We ran DFT (r2SCAN) on interstitial Cu at the Sb core of the 90° Shockley partial in GaSb (space group F-43m) (Burgers vector 1/6⟨112⟩, line along ⟨110⟩, glide plane (111), core structure: glide set, with the double-period reconstruction, one defect per 17.3 Å of line) and found that its distance from Cu to its nearest atom (in the bulk, charge +1) is 2.59 Å and its Löwdin charge of Cu (in the bulk, charge +1) is 0.77 e.